Calculated properties

[ωB97M-V/SMD//B3LYP-D4] transition state 2 for Zr-N bond breaking by aqueous H3PO4 in the oxidized Zr-nitride surface model cluster Zr(OH)3-NHZr(OH)3, 3 further explicit waters, etchant at 1 mol/L, a path on which the metal first binds the new group; at this point: Zr-N breaks: Zr-N Wiberg bond order (bond to the leaving group) = 0.05, intrinsic atomic orbital charge on the central Zr = 1.77 e, intrinsic atomic orbital charge on the leaving N = -0.96 e